## SiHCH$_{3}$(a) → CH$_{3}$(a) + SiH(a) on the Si-terminated (111) surface of TiSi$_{2}$ with the C54 structure
harmonic transition-state theory on RPBE//rev-vdW-DF2 results
log10 of the forward rate constant in s⁻¹ (200 °C): -4.0
log10 of the forward rate constant in s⁻¹ (300 °C): -1.2
log10 of the forward rate constant in s⁻¹ (400 °C): 0.7
log10 of the backward rate constant in s⁻¹ (300 °C, per site at unit coverages): 3.8

## reaction CN* → C* + N* on Si-terminated CoSi2(111) precovered with 16.1 Si per nm², in-plane cell area 1.12 nm²
harmonic transition-state theory on r²SCAN+rVV10//rev-vdW-DF2 results
remark: the same calculation in rev-vdW-DF2 missed its lab check on clean surfaces' barriers; the saddle has no imaginary mode on a rigid slab; the surface itself rearranges
log10 of the forward rate constant in s⁻¹ (200 °C): -9.5
log10 of the forward rate constant in s⁻¹ (300 °C): -5.9
log10 of the forward rate constant in s⁻¹ (400 °C): -3.3

## the reaction Ta(CH3O)* → Ta* + CH3O* on Al-terminated Al3Ta(110)
harmonic transition-state theory on optB88-vdW//rev-vdW-DF2 results
remark: the same calculation in rev-vdW-DF2 missed its lab check on barriers
log10 of the forward rate constant in s⁻¹ (200 °C): 1.7
log10 of the forward rate constant in s⁻¹ (300 °C): 3.4
log10 of the forward rate constant in s⁻¹ (400 °C): 4.7
log10 of the backward rate constant in s⁻¹ (300 °C, per site at unit coverages): 8.9

## O–P bond cleavage in PO* to form O* and P* on Ni-terminated δ-Ni$_{2}$Si(100) (axis convention b < a < c)
harmonic transition-state theory on r²SCAN+rVV10//rev-vdW-DF2 results
remark: the same calculation in rev-vdW-DF2 missed its lab check on barriers
log10 of the forward rate constant in s⁻¹ (200 °C): 11.9
log10 of the forward rate constant in s⁻¹ (300 °C): 12.0
log10 of the forward rate constant in s⁻¹ (400 °C): 12.1

## the reaction (CH3)3CNH2* → (CH3)3CNH* + H* on Si-terminated hexagonal MoSi2(10-11)
harmonic transition-state theory on RPBE//rev-vdW-DF2 results
log10 of the forward rate constant in s⁻¹ (200 °C): 3.5
log10 of the forward rate constant in s⁻¹ (300 °C): 5.2
log10 of the forward rate constant in s⁻¹ (400 °C): 6.3
log10 of the backward rate constant in s⁻¹ (300 °C, per site at unit coverages): 2.3
log10 of the reaction probability per collision from the gas (300 °C): -10.7

## reaction Ru(acac)* + O* → Ru* + CH3C(O)2CHC(CH3)O* on Ru(10-15), acac: acetylacetonate
harmonic transition-state theory on RPBE//rev-vdW-DF2 results
remark: a much lower path may exist
log10 of the forward rate constant in s⁻¹ (200 °C, per site at unit coverages): -12.1
log10 of the forward rate constant in s⁻¹ (300 °C, per site at unit coverages): -7.7
log10 of the forward rate constant in s⁻¹ (400 °C, per site at unit coverages): -4.6
log10 of the backward rate constant in s⁻¹ (300 °C, per site at unit coverages): 5.6

## cyclo[CH(SiH)CHCHCHCH]* → C5H5* + SiH* on the Si-terminated PtSi(011) surface (b < a < c)
harmonic transition-state theory on r²SCAN+rVV10//rev-vdW-DF2 results
remark: the same calculation in rev-vdW-DF2 missed its lab check on barriers
log10 of the forward rate constant in s⁻¹ (200 °C): 4.2
log10 of the forward rate constant in s⁻¹ (300 °C): 5.9
log10 of the forward rate constant in s⁻¹ (400 °C): 7.1
log10 of the backward rate constant in s⁻¹ (300 °C, per site at unit coverages): 8.8

## decomposition of surface-bound SiH$_{2}$N(CH$_{3}$)$_{2}$ to N(CH$_{3}$)$_{2}$* and SiH$_{2}$* on Ru/Si-terminated CsCl-type RuSi (110)
harmonic transition-state theory on optB88-vdW//rev-vdW-DF2 results
remark: the same calculation in rev-vdW-DF2 missed its lab check on barriers; the saddle has no imaginary mode on a rigid slab
log10 of the forward rate constant in s⁻¹ (200 °C): 2.2
log10 of the forward rate constant in s⁻¹ (300 °C): 4.2
log10 of the forward rate constant in s⁻¹ (400 °C): 5.6
log10 of the backward rate constant in s⁻¹ (300 °C, per site at unit coverages): 11.4

## decomposition of surface-bound MoOF$_{3}$ to surface-bound MoOF$_{2}$ and F on Mo(110) with 10.7 coadsorbed O atoms per nm², in-plane cell area 1.12 nm²
harmonic transition-state theory on RPBE//rev-vdW-DF2 results
remark: the layer rearranges into a higher form than its reference, and a lower one may exist; the layer has a lower arrangement that the search missed
log10 of the forward rate constant in s⁻¹ (200 °C): 2.6
log10 of the forward rate constant in s⁻¹ (300 °C): 4.4
log10 of the forward rate constant in s⁻¹ (400 °C): 5.7

## surface step CoCl* + H* → Co* + HCl* on CoAl(110) terminated by both Al and Co
harmonic transition-state theory on RPBE//rev-vdW-DF2 results
remark: the program warned about an electronic state; no saddle was found on the path
log10 of the forward rate constant in s⁻¹ (200 °C, per site at unit coverages): -6.3
log10 of the forward rate constant in s⁻¹ (300 °C, per site at unit coverages): -2.6
log10 of the forward rate constant in s⁻¹ (400 °C, per site at unit coverages): 0.0

## the reaction Rh(CH2CHCH2)3* → Rh(CH2CHCH2)2(CH2CHCH)* + H* on Rh(111)
harmonic transition-state theory on rev-vdW-DF2 results
remark: this method missed its lab check on barriers; it probably has a faster way to split
log10 of the forward rate constant in s⁻¹ (200 °C): 8.5
log10 of the forward rate constant in s⁻¹ (300 °C): 9.3
log10 of the forward rate constant in s⁻¹ (400 °C): 9.8
log10 of the backward rate constant in s⁻¹ (300 °C, per site at unit coverages): -11.9
log10 of the reaction probability per collision from the gas (300 °C): 0.0

## reaction Al(C2H5)(Cp)* → Al(C2H5)* + (Cp)* on Al-terminated θ-CuAl2(001)
harmonic transition-state theory on RPBE//rev-vdW-DF2 results
remark: a bond is so stretched that an adsorbate may be little more than its pieces; the saddle has no imaginary mode on a rigid slab
log10 of the forward rate constant in s⁻¹ (200 °C): 12.5
log10 of the forward rate constant in s⁻¹ (300 °C): 12.5
log10 of the forward rate constant in s⁻¹ (400 °C): 12.5

## elementary step CH$_{3}$NHC* + * → CH$_{3}$NC* + H* on Cu(111)
harmonic transition-state theory on rev-vdW-DF2 results
remark: this method missed its lab check on barriers
log10 of the forward rate constant in s⁻¹ (200 °C): -0.3
log10 of the forward rate constant in s⁻¹ (300 °C): 2.1
log10 of the forward rate constant in s⁻¹ (400 °C): 3.7
log10 of the backward rate constant in s⁻¹ (300 °C, per site at unit coverages): -0.3

## decomposition of surface-bound Si$_{2}$H$_{6}$ to surface-bound SiH$_{3}$SiH$_{2}$ and H on Ir(111) with 7.8 coadsorbed Si atoms per nm², in-plane cell area 1.03 nm²
harmonic transition-state theory on rev-vdW-DF2 results
remark: this method missed its lab check on clean surfaces' barriers
log10 of the forward rate constant in s⁻¹ (200 °C): 9.1
log10 of the forward rate constant in s⁻¹ (300 °C): 9.5
log10 of the forward rate constant in s⁻¹ (400 °C): 9.8
log10 of the backward rate constant in s⁻¹ (300 °C, per site at unit coverages): 1.2
log10 of the reaction probability per collision from the gas (300 °C): -2.5

## reaction Si(CH3)(OC(CH3)(CHC(CH3)(O)))* → acac* + SiCH3* on Ni(111), acac: acetylacetonate
harmonic transition-state theory on RPBE//rev-vdW-DF2 results
remark: the saddle has no imaginary mode on a rigid slab
log10 of the forward rate constant in s⁻¹ (200 °C): 5.5
log10 of the forward rate constant in s⁻¹ (300 °C): 6.8
log10 of the forward rate constant in s⁻¹ (400 °C): 7.6
log10 of the backward rate constant in s⁻¹ (300 °C, per site at unit coverages): 8.2

## the reaction TiCpCl3* + SiH3* → TiCpCl2* + SiH3Cl* on Si-terminated TiSi(210) (axes b < c < a)
harmonic transition-state theory on rev-vdW-DF2 results
remark: this method missed its lab check on barriers
log10 of the forward rate constant in s⁻¹ (200 °C, per site at unit coverages): 9.9
log10 of the forward rate constant in s⁻¹ (300 °C, per site at unit coverages): 10.3
log10 of the forward rate constant in s⁻¹ (400 °C, per site at unit coverages): 10.6
log10 of the backward rate constant in s⁻¹ (300 °C, per site at unit coverages): 8.0

## CH$_{3}$O* → CH$_{3}$* + O* on the Al-terminated RuAl(100) surface
harmonic transition-state theory on RPBE//rev-vdW-DF2 results
log10 of the forward rate constant in s⁻¹ (200 °C): -3.6
log10 of the forward rate constant in s⁻¹ (300 °C): -0.4
log10 of the forward rate constant in s⁻¹ (400 °C): 1.8
log10 of the backward rate constant in s⁻¹ (300 °C, per site at unit coverages): -8.5

## surface reaction CH$_{3}$F_ads → CH$_{3}$_ads + F_ads on IrAl(110), Al/Ir termination
harmonic transition-state theory on optB88-vdW//rev-vdW-DF2 results
remark: the same calculation in rev-vdW-DF2 missed its lab check on barriers
log10 of the forward rate constant in s⁻¹ (200 °C): 5.0
log10 of the forward rate constant in s⁻¹ (300 °C): 6.4
log10 of the forward rate constant in s⁻¹ (400 °C): 7.5
log10 of the backward rate constant in s⁻¹ (300 °C, per site at unit coverages): -3.8
log10 of the reaction probability per collision from the gas (300 °C): -5.7

## the reaction Mo((CH3)3CN)2* → Mo(CH3C(CH2)(CH3)N)((CH3)3CN)* + H* on Mo/N-terminated β-Mo2N(001)
harmonic transition-state theory on r²SCAN+rVV10//rev-vdW-DF2 results
remark: the same calculation in rev-vdW-DF2 missed its lab check on barriers; the program warned about an electronic state
log10 of the forward rate constant in s⁻¹ (200 °C): 4.2
log10 of the forward rate constant in s⁻¹ (300 °C): 5.6
log10 of the forward rate constant in s⁻¹ (400 °C): 6.7
log10 of the backward rate constant in s⁻¹ (300 °C, per site at unit coverages): 4.8

## Al(CH$_{3}$)$_{3}$Cl* fragmentation step giving Al(CH$_{3}$)$_{2}$Cl* + CH$_{3}$* on an Al$_{3}$Sc(111) slab with an Al/Sc mixed termination
harmonic transition-state theory on r²SCAN+rVV10//rev-vdW-DF2 results
remark: the same calculation in rev-vdW-DF2 missed its lab check on barriers; an adsorbate has partly split
log10 of the forward rate constant in s⁻¹ (200 °C): 6.7
log10 of the forward rate constant in s⁻¹ (300 °C): 7.6
log10 of the forward rate constant in s⁻¹ (400 °C): 8.2

## Ti(NH)* → Ti* + NH* step on nitrogen/titanium-terminated TiN(100)
harmonic transition-state theory on rev-vdW-DF2 results
remark: this method missed its lab check on barriers
log10 of the forward rate constant in s⁻¹ (200 °C): -12.1
log10 of the forward rate constant in s⁻¹ (300 °C): -7.8
log10 of the forward rate constant in s⁻¹ (400 °C): -4.9
log10 of the backward rate constant in s⁻¹ (300 °C, per site at unit coverages): 10.8

## dissociation of adsorbed HI into adsorbed H and I on Al-terminated Al$_{3}$Ti(110)
harmonic transition-state theory on r²SCAN+rVV10//rev-vdW-DF2 results
remark: the same calculation in rev-vdW-DF2 missed its lab check on barriers; the saddle has no imaginary mode on a rigid slab
log10 of the forward rate constant in s⁻¹ (200 °C): 12.5
log10 of the forward rate constant in s⁻¹ (300 °C): 12.4
log10 of the forward rate constant in s⁻¹ (400 °C): 12.3
log10 of the backward rate constant in s⁻¹ (300 °C, per site at unit coverages): -0.2
log10 of the reaction probability per collision from the gas (300 °C): -0.2

## ε-TaN(10-11) surface reaction TaNI$_{4}$(ad) + H(ad) → TaNI$_{3}$(ad) + HI(ad) (N termination)
harmonic transition-state theory on RPBE//rev-vdW-DF2 results
remark: only an estimate, as no saddle converged
log10 of the forward rate constant in s⁻¹ (200 °C, per site at unit coverages): -10.4
log10 of the forward rate constant in s⁻¹ (300 °C, per site at unit coverages): -6.1
log10 of the forward rate constant in s⁻¹ (400 °C, per site at unit coverages): -3.2
log10 of the backward rate constant in s⁻¹ (300 °C, per site at unit coverages): 4.4

## surface reaction SiF$_{2}$I$_{2}$_ads → SiF$_{2}$I_ads + I_ads on CoSi(100), Co/Si termination
harmonic transition-state theory on optB88-vdW//rev-vdW-DF2 results
remark: the same calculation in rev-vdW-DF2 missed its lab check on barriers
log10 of the forward rate constant in s⁻¹ (200 °C): 11.7
log10 of the forward rate constant in s⁻¹ (300 °C): 11.8
log10 of the forward rate constant in s⁻¹ (400 °C): 12.0
log10 of the backward rate constant in s⁻¹ (300 °C, per site at unit coverages): -1.9
log10 of the reaction probability per collision from the gas (300 °C): 0.0